First-principles data

Ta3PdSi3 (C2/m) by r2SCAN meta-GGA -> average Ta-site bond length (first coordination sphere) 2.768 Å
monoclinic Y2TaMoCSi2 (Cm) by r2SCAN meta-GGA -> average Ta-site bond length (first coordination sphere) 2.062 Å
monoclinic HfTaO4 (C2/m) by r2SCAN meta-GGA -> average Ta-site bond length (first coordination sphere) 1.934 Å
monoclinic Ta5Ag3 (C2/m), on the lattice of Mo5Ag3 by r2SCAN meta-GGA (remark: doubtful: the result may have an error that comes from the set-up or the analysis) -> average Ta-site bond length (first coordination sphere) 2.928 Å